{"formula": "rhombohedral TaVMo₂O₁₁", "sg": "R3m, No. 160", "xc": "DFT (LDA)", "formation energy [eV per atom]": -2.50}